Calculated properties

optB88-vdW//rev-vdW-DF2 run on RuH2(PF3)2 adsorbed on Ru(0001) (remark: the same calculation in rev-vdW-DF2 missed its lab check; a ligand is bound by another atom than usual) finished: formation energy (against Ru(s), HF(g), PH3(g) and H2(g)) = -5.84 eV